With r²SCAN, we obtain for Pb4S2TeSe [Fmm2, No. 42] a ΔE_mix vs. Pmm2 Pb2STe and Pmm2 Pb2SSe of 8.077 meV/atom.